With DFT-LDA, we obtain for PbZnO₂ in Pmma a computed E_g of 0.70 eV. With DFT (PBEsol), we obtain for a 2D sheet of NbW₂S₆ a density of states within about 0.2 eV of the Fermi energy of 0.353 states/eV per atom. Calculations on Ag₂CdTl in Pmm2 (-2% uniaxial deformation along [100]) with DFT (PBE) yield a unit-cell edge length a of 3.215 Å, a b of 4.866 Å, a lattice parameter c of 5.427 Å, a D_calc of 10.41 g/cc, an average nearest-neighbor distance of 3.005 Å and a smallest first-neighbour distance of cadmium of 2.980 Å. With DFT (PBEsol), we obtain for Nb₃Al₅ in Pmmm (+1.5% (001) biaxial strain) a unit-cell edge length a of 3.894 Å, a b of 4.082 Å, a lattice parameter c of 8.183 Å, a D_calc of 5.281 g/cc, an average nearest-neighbor distance of 2.757 Å and a smallest first-neighbour distance of aluminum of 2.710 Å.